Within HSE06, orthorhombic TaCu (Cmmm) (at the lattice parameters of TaAl) is found to have a density of states within about 0.2 eV of the Fermi energy of 0.734 states/eV per atom and an average band velocity magnitude at E_F of 5.712 10⁵ m/s.

orthorhombic Ag2ZnSiSe3S (Pmn2_1) was studied in SCAN (remark: doubtful: it includes the strain energy of another functional's geometry), where its formation energy equals -0.5 eV atom⁻¹.

ZrGa2Ge (P4/mmm) was studied in MS-B86bl (remark: doubtful), where its average band velocity magnitude at E_F equals 6.775 10⁵ m/s.

Within rVV10, TeSePtS6 (Cm) is found to have a formation energy of -0.1 eV atom⁻¹.